bare Mo(110) surface, reaction MoF6 → MoF4* + F* + F* at a full inhibitor layer of trimethoxy(propyl)silane (bound by Si(nPr)(OMe)3 → SiC5H13O2* + CH2O* + ½ H2; 2.0 per nm²), 1.54 nm² periodic slab model / r²SCAN+rVV10 (remark: the inhibitors move aside, over an unknown barrier) / Bader charge of the reacting F atom at the transition state -0.71 e